DFT results

## CuSnSb2 (I-42d)
r2SCAN+rVV10 results
absorption of a small sphere in water (400 to 700 nm): 14 μm²/μm³
absorption of a small sphere in water (700 to 1350 nm): 11 μm²/μm³

## La2Co (R-3m)
DFT-r2SCAN results
absorption of a small sphere in water (400 to 700 nm): 14 μm²/μm³
absorption of a small sphere in water (700 to 1350 nm): 5.6 μm²/μm³